bare θ-TaN(0001), ending in Ta, surface Ta atom (bonded to 3 N, and to O and 2 C of the adsorbate; 0.1 Å above the adsorbate-free surface's top heavy atom) beside reacted Mo(CO)6 (split into C5MoO5 (on Ta) and CO (on Ta)), surface coverage 1.12 nm⁻² / PBEsol ΔSCF on r²SCAN+rVV10 geometries (remark: its lab check passed, but had no case like this; the surface is metastable, as it has a lower form; its calibration, in a metal, may not carry over; other products may be lower) / E_B(Ta 4f7/2) (E_F = 0, calibrated to one experimental line): 23.41 eV
bare (110)-oriented tantalum surface, surface Ta atom (bonded to 10 Ta, and to O of the adsorbate; level with the adsorbate-free surface's top heavy atom; one of 2 alike) beside reacted iPrOH (split into C3H7O (on Ta) and H (on Ta)), surface coverage 0.81 nm⁻² / r²SCAN ΔSCF on r²SCAN+rVV10 geometries (remark: other products may be lower) / E_B(Ta 4f7/2) (E_F = 0, calibrated to one experimental line): 22.05 eV / Ta 4f7/2 binding energy shift relative to the substrate peak: 0.48 eV / Ta 4f7/2 initial-state shift vs. the substrate line: 0.59 eV / final-state term of ΔE_B(Ta 4f7/2) relative to the substrate peak: -0.11 eV